DFT results

[rev-vdW-DF2] reaction Ru(Me-amd)* + H* → Ru* + HMe-amd* on Ru(0001), HMe-amd: N,N'-dimethylacetamidine, Me-amd: N,N'-dimethylacetamidinate (remark: this method puts whole depositions too far uphill): ΔEr (each adsorbed species calculated separately) = 0.13 eV
[PBE0-D3(BJ) on r2SCAN+rVV10 geometries] amorphous SiO₂ network, reaction Si-O + NH3 → Si-NH2 + H-O of one molecule with one Si-O bond, at one 1.63 Å bond picked for a low transition state, with the attacked Si bonded to 4 O, and the leaving O to 2 Si at an angle of 143° to the bond (remark: the same calculation in r2SCAN+rVV10 missed its lab check on reaction energies; a learned potential made the glass): ΔEr with respect to the isolated gas molecule and the empty glass host (exothermic if < 0) = -0.42 eV
[rev-vdW-DF2] SiH₃CH₃* → SiH₂CH₃* + H* on Cu(111) (remark: not checked against measurements): ΔEr (each adsorbed species calculated separately) = -0.40 eV
[rev-vdW-DF2] SiH₂OCH(CH₃)₂* → SiHOCH(CH₃)₂* + H* on C49 TiSi₂(021) (Si-terminated, a < c < b setting) (remark: not checked against measurements; the surface itself rearranges): ΔEr (each adsorbed species calculated separately) = -0.06 eV
[optB88-vdW//rev-vdW-DF2] surface reaction SiH₃OC(CH₃)(CHC(CH₃)(O))(ads) → acac(ads) + SiH₃(ads) on PtSi(011) with Si termination (lattice parameters b < a < c), acac: acetylacetonate (remark: not checked against measurements; a lower, chelated state may have been missed): ΔEr (each adsorbed species calculated separately) = -0.10 eV
[rev-vdW-DF2] the reaction Ni(C2H5)Cl* + H* → NiCl* + C2H6* on Al/Ni-terminated NiAl(110) (remark: this method puts whole depositions too far uphill): ΔEr (each adsorbed species calculated separately) = -0.19 eV
[rev-vdW-DF2] the reaction CH3C(CH)CH* → CH3C(C)CH* + H* on Si-terminated Mo3Si(110) (remark: not checked against measurements): ΔEr (each adsorbed species calculated separately) = 0.27 eV
[optB88-vdW//r2SCAN+rVV10] amorphous TiO₂ surface bearing 4.1 OH groups per nm², reaction O-H* + TiCl4 → O-TiCl3* + HCl, 1.46 nm² cell (remark: not checked against measurements; one patch of a glass that a learned potential made): adsorbed-product state energy with respect to the isolated reactants = -1.25 eV, energy of the separated products relative to the separated reactants = -0.76 eV, product desorption energy = 0.49 eV